Crystal & Space group & Case & Method & Remark & Result \\
\hline
O/Ag(100) with 24.1 O atoms nm⁻² adsorbed on the originally clean surface & - & lateral cell area of 1.33 nm² & r2SCAN+rVV10 & a rebuilt layer, which a real surface needn't reach; the slab may be too thin; this method missed its lab check on level shifts & φ 5.54 eV; work function change upon surface modification 1.27 eV \\
adlayer of atomic Ir on Ir(100) & - & simulation cell of 1.19 nm² in the surface plane & rev-vdW-DF2 & - & surface work function at 0.8 adsorbates/nm² 5.51 eV; mean Bader charge per adsorbate at 0.8 per nm² -0.08 e; surface work function at 13.4 adsorbates/nm² 5.81 eV; mean Bader charge per adsorbate at 13.4 per nm² -0.06 e \\
Ni & #225 & free-standing 0.48 nm diameter [100] nanowire, 6 atoms in one repeat length & RPBE on rescaled PBEsol geometries & this method missed its lab check on elements' work functions & electron work function 4.15 eV \\
CoSi & P213 & free-standing 1.75 nm thick (100) film, 32 atomic layers, both faces Co/Si-terminated and cut 0.87 Å above the next Co/Si layer, with 5.2 F atoms/nm² adsorbed in an ordered layer on the top face & DFT (r2SCAN) & this method missed its lab check on elements' work functions; magnetic here, unlike the bulk, perhaps spuriously & mean work function φ (upper and lower surfaces) 5.26 eV \\
HfN & #225 & free-standing 1.02 nm diameter [100] nanowire, 32-atom Hf16N16 repeat unit & PBEsol on rescaled r2SCAN geometries & this method missed its lab check on elements' work functions & electron work function 2.42 eV \\
cyclopentadienylrhodium (RhCp) adlayer on Rh(211) & - & simulation cell of 1.78 nm² in the surface plane & rev-vdW-DF2 & a lone adsorbate has a lower form & surface work function at 0.6 adsorbates/nm² 4.62 eV; mean Bader charge per adsorbate at 0.6 per nm² 0.24 e \\
initially bare W(110), after adsorbing 4.7 Br per nm² & - & 0.85 nm² cell & RPBE//r2SCAN+rVV10 & r2SCAN+rVV10 missed its lab check on level shifts & φ 4.07 eV; work function change upon surface modification -0.57 eV \\
Ni2Al3 & #164 & free-standing 0.85 nm diameter [2-1-10] nanowire, 17-atom Al10Ni7 repeat unit & PBEsol on rescaled r2SCAN geometries & this method missed its lab check on elements' work functions & electron work function 4.16 eV \\
Co & #225 & free-standing 1.1 nm thick (110) film, 9-layer slab & DFT (PBEsol) & this method missed its lab check on elements' work functions & electron work function 4.54 eV \\
Al3Hf & #139 & free-standing 0.63 nm diameter [001] nanowire, D0₂₂ structure, 16 atoms per repeat, Al12Hf4 & DFT (r2SCAN) & this method missed its lab check on elements' work functions; partly reconstructed from the ideal cut; magnetic here, unlike the bulk, perhaps spuriously; counted from a Fermi level inside its gap & electron work function 4.05 eV \\
OsAl & Pm-3m & free-standing 1.95 nm thick (100) film, 13 atomic layers, both faces Al-terminated & RPBE on rescaled r2SCAN geometries & this method missed its lab check on elements' work functions & electron work function 3.02 eV \\
Ta2Si & #140 & free-standing 0.98 nm diameter [001] nanowire, 24-atom Ta16Si8 repeat unit & DFT (r2SCAN) & this method missed its lab check on elements' work functions; partly reconstructed from the ideal cut; magnetic here, unlike the bulk, perhaps spuriously & electron work function 3.86 eV \\
initially bare ZrN(100), after replacing 1.2 N per nm² by 2 O each & - & 0.84 nm² cell & RPBE//r2SCAN+rVV10 & - & φ 2.67 eV; work function change upon surface modification 0.54 eV \\
Ni2Si & Pnma & free-standing 0.64 nm diameter [100] nanowire, 15 atoms per repeat, as Ni10Si5 & DFT (r2SCAN) & this method missed its lab check on elements' work functions; partly reconstructed from the ideal cut; magnetic here, unlike the bulk, perhaps spuriously & electron work function 4.71 eV \\
CuAl2 & #140 & free-standing 1.12 nm thick (101) film, 18-atomic-layer slab, Al-terminated on both sides, unrelaxed spacing of 0.34 Å to the subsurface Cu layer, ordered H adlayer of 4.3 atoms/nm² on the top surface & PBEsol on rescaled r2SCAN geometries & this method missed its lab check on elements' work functions & mean work function φ (upper and lower surfaces) 4.49 eV \\
TaSi2 & #180 & free-standing 2.4 nm thick (0001) film, 11-layer slab & RPBE on rescaled r2SCAN geometries & this method missed its lab check on elements' work functions & electron work function 4.10 eV \\